Calculated properties

HSE06+D3(BJ) run on HfZr2Se3Te3 [P3m1] finished: bulk modulus B = 39 GPa